Calculated properties

| Compound | Symmetry | System | Functional | Remark | Result | measured |
|---|---|---|---|---|---|---|
| Ni2ReTi3 | P4/mmm, #123 | +3% uniaxial strain along [100] | r2SCAN+rVV10 | - | volume 14.0 Å³ per atom | - |
| AuCsH3 | I4/mmm, #139 | - | r2SCAN+D3(BJ) | doubtful | mean electron mass 0.39 electron masses | - |
| Sn2PbSrO6 | Imm2, #44 | - | HSE06 | - | energy of formation -1.86 eV per atom | - |
| HgBaRbAs | F-43m, #216 | - | TASK | - | mean electron mass 0.23 electron masses | - |
| ordered AgGe2Sb2.5As0.5 | Cm, #8 | - | SevenNet-0 (machine-learned potential) | - | lowest optical phonon at the zone centre (negative if imaginary) 24.64 cm⁻¹ | - |
| In4N3Sb | Pm, #6 | - | r²SCAN | - | volume 19.4 Å³ per atom | - |
| AgInGeS4 | I-4 | - | GW (G0W0@PBEsol) | - | computed band gap 2.59 eV | - |
| CdBeSSe | Pmm2, #25 | - | PET-OMAD-S (machine-learned potential) | - | shear modulus (Hill average) 28.94 GPa; Young's modulus (Hill average) 76.01 GPa; Poisson's ratio (Hill average) 0.313; longitudinal speed of sound in a polycrystal 4.740 km/s; transverse speed of sound in a polycrystal 2.472 km/s; elastic Debye temperature 301.5 K | - |
| ordered In0.25Al0.75As0.5Sb0.5 | Pm, #6 | - | LDA | - | energy of formation -0.23 eV per atom | - |
| AlGa5N6 | Cmmm, #65 | -2% biaxial strain in the (001) plane | HSE06 | - | computed band gap 2.00 eV | - |
| RhSrSi | P4/nmm, #129 | - | HSE06 | - | energy of formation -0.91 eV per atom | - |
| PtRu2Sc3 | Cmmm, #65 | - | GGA-PBEsol | - | density of states within about 0.2 eV of the Fermi level 0.431 states/eV per atom; shear modulus (Hill average) 70.74 GPa; Young's modulus (Hill average) 184.9 GPa; Drude plasma energy (mean over directions) 5.474 eV; resistivity times mean free path, ρλ (mean over directions) 11.59 10⁻¹⁶ Ω m²; Poisson's ratio (Hill average) 0.307 | - |
| ZnMg5S3Se3 | R3, #146 | - | HSE06 | - | computed smallest direct gap 3.580 eV | - |
| CdAgLaP2 | P3m1, #156 | - | SCAN+rVV10 | - | hole mass (harmonic mean over directions) 0.268 m_e | - |
| PbZn2YMg | I-4m2, #119 | - | GGA-PBEsol | - | energy of formation -0.25 eV per atom | - |
| SnTi3 | I4/mmm, #139 | - | r²SCAN | - | resistivity at 300 K 57.0 μΩ cm | - |
| Ta2P3 | P-6m2 | - | optPBE-vdW | without LO-TO splitting | top optical phonon 504 cm⁻¹ | - |
| Al5CoY | P4/mmm, #123 | +2% uniaxial strain along [100] | MACE-MPA-0 (machine-learned potential) | - | lowest optical phonon at the zone centre (negative if imaginary) 139.5 cm⁻¹ | - |
| Al6As5Sb | P3m1, #156 | -3% biaxial strain in the (0001) plane | PBE0-1/3 | - | computed smallest direct gap 2.705 eV | - |
| Cu3Rh | Cmmm, #65 | - | TM | - | energy of formation 0.04 eV per atom | - |
| Ta2AlLuO8 | Imm2, #44 | - | CAM-B3LYP | - | computed band gap 7.61 eV | - |
| Pt3K2Se4 | Fmmm, #69 | - | GGA-PBEsol | - | mean electron mass 0.53 electron masses | - |
| AgBaO2 | Cmmm, #65 | on the lattice of SrAgO2 | HSE06 | - | computed band gap 0.00 eV | - |
| antimony trisulfide | P21/m, #11 | - | LDA | - | computed smallest direct gap 0.642 eV | Sb2S3 (Pnma): smallest direct gap 1.72 eV (single crystal, optical absorption) |